SrCr2F6 in C2/m by r²SCAN+U shifted to the HSE06 gap => long-wavelength index of refraction 1.48, high-frequency dielectric constant ε$_{∞}$ 2.19, index of refraction at 589 nm 1.49, Δn (long-wavelength limit) 0.017, Δn(589 nm) 0.021, Abbe number 58
La$_{6}$O$_{8}$Se in R-3 by r²SCAN + SOC => valence-band spin splitting 0.00 meV, valence-band spin-splitting coefficient α 0.00 eV Å, spin splitting Δ$_{CB}$ 0.00 meV, k-linear conduction-band spin-splitting coefficient 0.00 eV Å
Sc$_{3}$Rh$_{3}$Ge$_{2}$Si in P-62m by r2SCAN => ⟨V$_{Bader}$⟩(Sc) 10.5 Å3, ⟨V$_{Bader}$⟩(Rh) 19.8 Å3, ⟨V$_{Bader}$⟩(Ge) 20.5 Å3, ⟨V$_{Bader}$⟩(Si) 12.8 Å3
C$_{15}$H$_{13}$ClNO$_{2}$PSe in P-1 by r²SCAN+rVV10 => C 2p electron count per atom (filled states) 2.8, normalized first moment of the occupied C 2p projected density of states about the VBM -4.85 eV, H 1s electron count per atom (filled states) 0.7, normalized first moment of the occupied H 1s projected density of states about the VBM -5.63 eV, P 3p electron count per atom (filled states) 1.9, normalized first moment of the occupied P 3p projected density of states about the VBM -6.25 eV
anatase HfO$_{2}$ by r2SCAN => ⟨V$_{Bader}$⟩(Hf) 10.3 Å3, ⟨V$_{Bader}$⟩(O) 15.9 Å3
Hf$_{3}$Ni$_{4}$Bi$_{4}$ in I-42m by r2SCAN => second-order elastic constant C$_{11}$ 195 GPa, second-order elastic constant C$_{12}$ 65.5 GPa, second-order elastic constant C$_{13}$ 64.8 GPa, second-order elastic constant C$_{33}$ 189 GPa, second-order elastic constant C$_{44}$ 55.5 GPa, second-order elastic constant C$_{66}$ 60.9 GPa
C10H14ClN3O2 in Cc by HSE06 => calculated band-gap energy 3.51 eV
HfZn3 in R-3m by r2SCAN => average volume per atom 15.8 Å³ per atom
Sc$_{3}$ZrPd$_{2}$ in P4/mmm by r2SCAN => bulk modulus 95 GPa
La$_{6}$P$_{2}$OSe$_{3}$ in C2/m by r²SCAN+rVV10 => average volume per atom 26.0 Å³ per atom
ZnFe2F6 in P21/c by r²SCAN+U => calculated band-gap energy 2.57 eV
ZrAu$_{6}$Ga in C2/m by r2SCAN => ε$_{1}$ at 633 nm -5.6, imaginary part of the dielectric function at 633 nm 25